CuMn4AlSe8 (F-43m); DFT (LDA); net magnetization: 1.08 μB/atom
Ag4SbAs (P4mm), +3% uniaxial strain along [100], other dimensions held; DFT-PBE; DOS near EF (about ±0.2 eV): 0.432 states/eV per atom; ΔE vs. the undeformed cell: 4.414 meV per atom; tension-positive uniaxial stress: 2.389 GPa
hexagonal MgSe2 (P6_3/mmc, hexagonal); WC; DOS near EF (about ±0.2 eV): 0.134 states/eV per atom
monoclinic SnGe (Pm, monoclinic); DFT-PBEsol; DOS near EF (about ±0.4 eV): 0.088 states/eV per atom
InGaAsSb (Ima2); PET-OMAD-S (machine-learned potential); ΔE vs. Pmm2 order: 2.391 meV per atom
tetragonal bismuth oxyselenide (I4/mmm, tetragonal), -1.5% uniaxial strain along [001]; PBE+D3(BJ) (remark: without LO-TO splitting); top zone-centre optical mode: 438 cm^-1
cubic ScAuSn (F-43m, cubic), on the lattice of LuAuSn; DFT-HSE06; theoretical band-gap energy: 0.24 eV
monoclinic InAl2N3 (Cm, monoclinic); MACE-MPA-0 (machine-learned potential); atomic volume: 12.2 Å^3/atom